With PBEsol, we obtain for orthorhombic Zr2CB (space group Pmma, no. 51) a volume of 13 Å³ per atom.

Calculations on KTiF5 (space group Immm) with LDA yield a volume of 17 Å³ per atom.

Calculations on tetragonal Y2NiGa (space group P4/mmm, no. 123) with LDA yield a volume of 20 Å³ per atom.

Calculations on hexagonal HfCu2 (space group P6/mmm, no. 191) (+0.75% (0001) biaxial strain) with HSEsol yield a volume of 15 Å³ per atom.

Calculations on orthorhombic Ra4TeSeF4 (space group Cmmm, no. 65) with PBEsol yield a volume of 27 Å³ per atom.

With PBEsol, we obtain for orthorhombic MgLiTe2 (space group Amm2, no. 38) a volume of 27 Å³ per atom.

With GFN1-xTB (tight binding), we obtain for In5As4Sb (space group R3m) a volume of 29 Å³ per atom.

Calculations on tetragonal Ba3PtO4 (space group I4/mmm, no. 139) with PET-OMat-S+D3(BJ) (machine-learned potential) yield a volume of 18 Å³ per atom.